Computed values

formula	space group	theory	remark	result
BaNiAuGa2	P4/nmm	r2SCAN meta-GGA	-	ρλ product along the least favorable axis 33.1 ×10⁻¹⁶ Ω m²
Sr3Pd2Zn3	Cmcm	r2SCAN meta-GGA	-	volume 24.9 Å3/atom
C8H10Cl2N6Zn	C2/c, No. 15	r2SCAN+rVV10	-	formation energy -0.25 eV/atom
Hf2Al	I4/mcm	r2SCAN meta-GGA	metallic, and in good metals electrons carry most of the heat	electronic heat conductivity λ_e at room temperature by the Wiedemann–Franz–Lorenz law 16 W/(m K); ratio of bulk modulus to shear modulus 1.91; longitudinal sound velocity 4.34 km s⁻¹; shear sound velocity 2.41 km s⁻¹; average sound speed v_avg 2.68 km s⁻¹; Debye temperature 293 K; minimum lattice contribution to the thermal conductivity 0.69 W/(m K)
RhIrPt6	C2/m, No. 12	r2SCAN meta-GGA	-	average net Bader charge per Rh atom 0.29 e; average net Bader charge per Ir atom 0.18 e; average net Bader charge per Pt atom -0.08 e
Rb3Cr2US6	C2/m	r2SCAN meta-GGA	-	net magnetic moment μ 0.75 μB per atom
SrAgZn3	Cmcm, No. 63	r2SCAN meta-GGA	-	4d-projected electron count per Ag site in the occupied bands 9.9; occupied Ag 4d band centre relative to E_F -5.07 eV; 3d-projected electron count per Zn site in the occupied bands 10; occupied Zn 3d band centre relative to E_F -7.43 eV
Ba6AsTe2Br3	C2/m	r2SCAN+rVV10	-	volume 38.5 Å3/atom
Li5SbS4Cl2	Amm2, No. 38	r2SCAN meta-GGA	-	EFG tensor eigenvalue V_zz for Sb -0.67 ×10²¹ V/m²; η_Q(Sb) 0.94; modulus of the antimony nuclear quadrupole coupling e²Qq/h 8.80 MHz; frequency of the uppermost Sb NQR line 2.35 MHz; EFG tensor eigenvalue V_zz for Cl 1.38 ×10²¹ V/m²; η_Q(Cl) 0.72
CeCoO3	Cmcm, No. 63	r2SCAN+U	-	splitting between the top valence band and the next same-spin band 0.00 eV
SnVSe2	R-3m, No. 166	r2SCAN meta-GGA	-	d_NN(V–Se) 2.52 Å; d_NN(Sn–Se) 2.93 Å
Ni4AuZn5	P4/mmm	r2SCAN meta-GGA	-	formation energy -0.24 eV/atom